Calculated properties

Pb3Ti2SnO9 (lead titanium tin oxide) in P4mm, no. 99, neutral Sn_Pb center (8-fold site), 30-atom host supercell, chemical potentials taken from the elemental phases by LAK (remark: doubtful: it includes the strain energy of another functional's geometry) => energy of formation 0.72 eV